Computed values

According to r²SCAN+rVV10 with HSE06 band edges, ZnSe(100) (F-43m) with an InP(100) (F-43m) overlayer, coincidence cell 2 has a valence offset (film less substrate) of 0.10 eV. According to r²SCAN+rVV10 with HSE06 band edges, YSi2(11-20) (P6/mmm) deposited on AgInS2(101) (I-42d) (remark: this method failed a lab check: a barrier's change between two metals on one substrate) has an electron barrier of 0.00 eV and a hole barrier of 1.45 eV. According to r²SCAN with HSE06 band edges, the CuS/AlGaN2(0001) metal-semiconductor junction (remark: this method failed its lab check) has an electron barrier of 1.46 eV and a hole barrier of 2.72 eV. At the r²SCAN+rVV10 with HSE06 band edges level, GaN(111)A (F-43m) with a SiC(111)B (F-43m) overlayer, coincidence cell 3 (remark: not checked against measurements) shows a valence offset (film less substrate) of 0.05 eV and a conduction offset (film less substrate) of -0.73 eV. Measurements on the interface of GaN with SiC find a valence band offset of 0.48 eV (in size, (0001) face, type II, capacitance-voltage). Measurements on the interface of SiC with GaN find a conduction band offset of 0.62 eV (in size, on 6H-SiC, type-II). According to r²SCAN+rVV10, NbIr3(100) (Pm-3m) deposited on LiI(100) (Fm-3m) has a shortest distance across of 2.70 Å and an interface dipole of 1.50 eV. According to r2SCAN, Be substituting for Ga at the Pt(001)/GaN(0001) interface (0.71×10¹⁴/cm²) (remark: an idealized interface; this method failed its lab check on Si and Ge) has a shift of the electron barrier (doped less clean) of 0.03 eV. According to r2SCAN, copper interstitial at the NiSi(101)/Si(111) interface (1.95×10¹⁴/cm²) (remark: another sort of site lies lower; a lone dopant may differ; an idealized interface; this method failed its lab check) has an electron barrier of 0.49 eV and a hole barrier of 0.29 eV. According to r²SCAN+rVV10, Gd2BiO2(101) (I4/mmm) deposited on Na2Se(110) (Fm-3m) has a shortest distance across of 2.24 Å and an interface dipole of -0.44 eV. At the r²SCAN+rVV10 level, Ni3Sn4(001) (C2/m) deposited on NiO(100) (Fm-3m) (remark: this method failed a lab check: work of separation) shows a work of separation of 1.39 J/m². At the r2SCAN level, IrSi on AlN(0001) shows an interface energy of 1.96 J/m². At the r²SCAN with HSE06 band edges level, the VPd2/β-Ga2O3(001) metal-semiconductor junction (remark: this method failed its lab check) shows an electron barrier of 0.49 eV and a hole barrier of 3.70 eV. At the r²SCAN+rVV10 level, PtIn2(111) (Fm-3m) deposited on Sb2Se3(100) (Pnma) shows a shortest distance across of 2.64 Å and an interface dipole of -0.28 eV.